Computed values

amorphous Al₂O₃ film with Mo(110) top and bottom electrodes and 6.2 × 10¹⁴ cm⁻² of extra oxygen, model's 2 Mo atoms bonded to six Mo and three O in the electrode in a stack by PBEsol on r2SCAN geometries (remark: atoms' shifts narrowly missed their lab check; one small model of the interface; the stack has a lower, rebuilt form) → mean initial-state Mo 3d BE shift vs. the mean BE inside the electrode 0.63 eV, minimum initial-state Mo 3d binding energy minus the mean value inside the electrode 0.62 eV, highest Mo 3d binding energy shift without final-state screening, with zero at the mean line in the electrode interior 0.64 eV